Calculated properties

With r2SCAN, we obtain for BaPbSr2Hf4O12 [I4/mmm] (+1% biaxial strain in the (001) plane, other dimensions held) an electron band mass of 0.82 m_0. With rev-vdW-DF2, we obtain for BiSb3Se3Te3 [R3m] (remark: doubtful: the gap is so narrow that the bands may be inverted) an electron band mass of 0.16 m_0. Calculations on the magnesium zinc sulfide MgZn4S5 [I-4m2] with PBEsol yield an electron band mass of 0.17 m_0. With r2SCAN, we obtain for the calcium strontium titanium oxide CaSrTi2O6 [Pmm2] (-1.5% biaxial strain in (001), no Poisson relaxation) an electron band mass of 0.62 m_0. Calculations on Li5PS4Cl2 [Amm2] (+0.5% (001) biaxial strain) with PBE yield an electron band mass of 1.28 m_0. Calculations on CdZnSeTe [Pm] (+1% (001) biaxial strain) with PBEsol+D3 yield an electron band mass of 0.07 m_0. With TPSS, we obtain for GaAl2PAs2 [Imm2] (in the unit cell of InAl2PAs2) an electron band mass of 0.09 m_0. Calculations on GeSiO4 [P21] with PBEsol yield an electron band mass of 0.56 m_0.